Simulation summary

Y4LaAl5 in P4/mmm (on the lattice of Y4ScAl5) was studied in DFT-LDA, where its calculated VBM–CBM gap equals 0.00 eV.

Within GW (G0W0 from r2SCAN), rhombohedral CsLaIn2Br6 in #146 is found to have a calculated Eg (direct) of 5.333 eV.

Within PBEsol+DMFT, tetragonal ZrNbSn in #139 is found to have a calculated VBM–CBM gap of 0.00 eV.

Within optB88-vdW, orthorhombic AlB2N3 in #44 (-1% biaxial strain in the (010) plane) is found to have a mean atomic volume of 7.3 Å^3/atom.

Within rev-vdW-DF2, rhombohedral magnesium telluride in #166 (-2% uniaxial strain along [11-20]) (remark: without LO-TO splitting) is found to have a highest-frequency Γ mode without LO–TO splitting of 255 cm-1.

Ca6AgAuIn4 in I4/mmm was studied in DFT (PBEsol), where its mean atomic volume equals 26.0 Å^3/atom.

hexagonal Ru2Ge in #189 was studied in HSE06 hybrid DFT, where its electronic density of states near the Fermi level (within about 0.2 eV) equals 0.298 states/eV per atom.

cubic beryllium peroxide in #205 was studied in DFT (PBEsol), where its mean atomic volume equals 6.5 Å^3/atom.

Within HSE06 hybrid DFT, MnCo4Ga3 in R-3m (-2.4% biaxial strain in the (0001) plane) (remark: doubtful: the run may have ended in a false, metastable or unconverged electronic or spin state) is found to have an electronic density of states near the Fermi level (within about 0.2 eV) of 0.432 states/eV per atom, a spin polarisation of the electronic states near the Fermi level of -43.82 %, a largest on-site spin moment of 3.881 μ_B, an E_strained − E_unstrained of 11.50 meV/atom and a mean in-plane normal stress in the tension-positive convention of -5.595 GPa.

Within HSE06 hybrid DFT, tetragonal GdOH in #129 (remark: without LO-TO splitting) is found to have a highest-frequency Γ mode without LO–TO splitting of 1229 cm-1.

Within DFT (PBEsol), tetragonal ordered Mg0.75Zn0.25Se in #123 is found to have a modulus of rigidity (Hill average) of 44.39 GPa, an E_Hill of 109.5 GPa, a c11 of 128.1 GPa, a c12 of 39.33 GPa and a c13 of 38.28 GPa.

Within optB86b-vdW, tetragonal CoPt8 in #139 (remark: doubtful: it includes the strain energy of another functional's geometry) is found to have a formation energy from the elements of -0.03 eV atom⁻¹.

NaAcTe2 in R-3m was studied in TM, where its mean atomic volume equals 35.5 Å^3/atom.

2H-AuAlO2 in #194 was studied in HISS, where its mean atomic volume equals 11.0 Å^3/atom.

orthorhombic ordered Ga0.75Al0.25As in #38 was studied in SOGGA11, where its mean atomic volume equals 22.8 Å^3/atom.

Within HSE06 hybrid DFT, rhombohedral Ba2CuAl2 in #166 is found to have an electronic density of states near the Fermi level (within about 0.2 eV) of 0.708 states/eV per atom, a c11 of 63.32 GPa, a c12 of 16.50 GPa, a c13 of 1.61 GPa, a c33 of 33.26 GPa and a c44 of -5.24 GPa.

LiAgIn2Se3S in P1 was studied in DFT (PBEsol) (remark: doubtful), where its ε∞ (isotropic average) equals 7.463 and its direction-averaged n(0) equals 2.732.

trigonal CaMg5Sb4 in #164 was studied in PBE0, where its calculated Eg (direct) equals 2.482 eV.

Within SOGGA, Sc3TiAu4 in P4/mmm (on the lattice of Sc3TiIr4) is found to have an electronic density of states near the Fermi level (within about 0.2 eV) of 0.886 states/eV per atom.

cubic TaNb2Ru in #216 was studied in r2SCAN meta-GGA, where its λep equals 0.298 and its average distance an electron travels between collisions at room temperature equals 10.65 nm.

LiCo2Si in Fm-3m was studied in HISS, where its electronic density of states near the Fermi level (within about 0.2 eV) equals 0.220 states/eV per atom and its Fermi velocity averaged over the Fermi surface equals 9.048 10⁵ m/s.

tetragonal BaMoSe4 in #88 was studied in r2SCAN meta-GGA, where its formation energy from the elements equals -0.99 eV atom⁻¹.

Within r2SCAN meta-GGA, tetragonal K4H3F in #139 is found to have a formation energy from the elements of -0.94 eV atom⁻¹.

Within rVV10, rhombohedral MoV2S6 in #148 is found to have a mean atomic volume of 17.8 Å^3/atom.

orthorhombic LaScC in #59 was studied in SG4, where its formation energy from the elements equals -0.27 eV atom⁻¹.

Within DFT (PBEsol), tetragonal Co2Ni3Ag in #123 is found to have an electronic density of states near the Fermi level (within about 0.2 eV) of 1.030 states/eV per atom, a spin polarisation of the electronic states near the Fermi level of -71.30 %, a modulus of rigidity (Hill average) of 86.27 GPa, an E_Hill of 226.3 GPa, a c11 of 356.0 GPa and a c12 of 85.14 GPa.

monoclinic KInSTe in #9 (on the lattice of AgInSTe) was studied in sX-LDA, where its calculated Eg (direct) equals 1.805 eV.

Within optB86b-vdW, tetragonal B2NP in #115 (at 8 GPa) is found to have a mean atomic volume of 8.5 Å^3/atom.

Zr2N2O in I4/mmm (+1.6% biaxial strain in the (001) plane, other dimensions held) was studied in HSE06 hybrid DFT, where its calculated VBM–CBM gap equals 2.56 eV.

Within HSE06+BSE, γ-Si3N4 in Fd-3m (+0.8% uniaxial strain along [001]) is found to have a BSE refractive index at 589 nm of 2.262. As measured, unstrained Si3N4 (amorphous) has a refractive index of 2 (transparent range).

AlB2-type TiB2 in P6/mmm was studied in OFR2, where its electronic density of states near the Fermi level (within about 0.4 eV) equals 0.143 states/eV per atom, its intraband plasma frequency ωp (isotropic average) equals 3.586 eV, its Drude plasma frequency for light polarized in the basal plane equals 3.675 eV, its product of resistivity and electron mean free path, averaged over directions equals 22.91 10⁻¹⁶ Ω m², its ρ0λ within the basal plane equals 21.04 10⁻¹⁶ Ω m² and its product of resistivity and electron mean free path along the c direction equals 27.87 10⁻¹⁶ Ω m².

Within HSE06 hybrid DFT, monoclinic NaBiO2 in #15 is found to have a calculated Eg (direct) of 1.814 eV.